Computed values

- SnBiSbSe4 (R3m), neutral vacancy on the Bi sublattice, 28-atom cell, from the pure elements: r2SCAN meta-GGA (remark: doubtful: it includes the strain energy of another functional's geometry) formation energy 2.09 eV
- PbGe (lead germanide) (F-43m), neutral vacancy on the Pb sublattice, 32-atom cell, Pb-rich: DFT (PBE) formation energy 0.61 eV
- InGa2N3 (indium gallium nitride) (P63mc), neutral vacancy on the In sublattice, 36-atom cell, from the pure elements: revPBE+D3 (remark: doubtful: it includes the strain energy of another functional's geometry) formation energy 5.26 eV
- NiPS3 (C2/m), neutral S on the Ni site, 30-atom cell, from the pure elements: SevenNet-l3i5 (machine-learned potential) (remark: doubtful: it includes the strain energy of another functional's geometry) formation energy 1.93 eV